DFT results

Within RPBE//rev-vdW-DF2, CH$_{3}$ on F-precovered Ir(111) (13.6 F/nm²) (1.03 nm² cell) (remark: the same calculation in rev-vdW-DF2 missed its lab check on clean surfaces) is found to have a binding energy to the surface (negative if bound) of -1.57 eV and a ΔΔE_ads vs. clean surface (positive = weaker binding) of 0.12 eV.